Calculated properties

According to hybrid DFT (HSE06), vanadium (V, which isn't a vacancy) on Ga's site in zinc-blende GaSb [F-43m] (remark: an unsure finite-size correction; spin-orbit coupling matters here, and is left out; less sure for a partly filled d or f shell; this method missed its lab check) has a transition level above valence band (0/-1) of 0.61 eV and a transition level below conduction band (0/-1) of 0.27 eV.
At the optB86b-vdW on r2SCAN geometries level, Os on N's site in Ta4N5 [I4/m] (the lowest of the inequivalent sites, rich limits set by the pure elements or spontaneous vacancies, ignoring other compounds) (remark: not checked against measurements) shows a solution energy (Ta-rich, Os from bulk Os) of 2.97 eV and a solution energy (N-rich, Os from bulk Os) of 5.01 eV.
At the DFT (r2SCAN) level, an extra Co atom in amorphous Ga2O3 (charge +2, mean over cells' lowest sites) (remark: a learned potential made the glass) shows a Bader charge of Co of 1.22 e and a net spin moment of 2 μB.
At the r2SCAN with semicore states level, an O atom (bonded to 3 Ga at 1.87 to 1.91 Å) (the higher in coupling of 2 such) in amorphous Ga2O3 (defect-free, quenched sample 7) (remark: such values missed their lab check; a learned potential made the glass) shows a quadrupole coupling C_Q of ¹⁷O of 7.06 MHz.
At the RPBE ΔSCF on r2SCAN+rVV10 geometries level, a surface N atom (bonded to 5 Ta, and to Si of the adsorbate; 0.7 Å below the adsorbate-free surface's top heavy atom) beside intact adsorbed SiF4 on bare cubic TaN(100), distorted (coverage 0.65 per nm²) (remark: its lab check passed, but had no case like this; the thin slab distorts; the surface is metastable, as it has a lower form; partly dissociated, with a bond stretched by over 18%; the slab is probably too thin, so it may be 0.4 eV off) shows a core-level N 1s binding energy (from the Fermi level, calibrated to one measured line) of 397.40 eV and a core-level N 1s binding-energy shift (relative to the substrate's own line) of -1.05 eV.
According to DFT-LDA, tetragonal (P42/nmc) HfO2 with Si on 3.12% of the cation sites and Sn on 3.12% of the cation sites (stress-free, one quasi-random Hf30SiSnO64 cell) (remark: the same calculation in r2SCAN+rVV10 missed its lab check; the tetragonal cell is distorted, and is tetragonal only on average) has an energy relative to the polar Pca21 phase of 16.1 meV per formula unit.
At the r2SCAN+rVV10//rev-vdW-DF2 level, the MoO2Br2 adsorbate on a tetragonal MoSi2(112) slab with Si termination and a pre-existing H adlayer of 7.3 atoms nm⁻² (cell cross-section 1.24 nm^2) (remark: the same calculation in rev-vdW-DF2 missed its lab check on clean surfaces; the surface itself rearranges; the layer rearranges into a higher form than its reference, and a lower one may exist; an adsorbed state may be short-lived) shows a change in adsorption energy from the clean surface (positive if weaker) of -0.06 eV.
According to rev-vdW-DF2, the band of the Si-N stretch of NH2 bonded to Si (mixed with the motion of the slab's own bonds; 5 modes per cell) at the reacting site before the step N-H* + Hf(NEtMe)4 → N-Hf(NEtMe)3* + HNEtMe on (0001) face of beta-Si3N4 carrying 6.0 NH2 sites and 6.0 NH sites per nm² (supercell cross-section 1.5 nm²) has a mean length of the stretching bonds of 1.741 Å.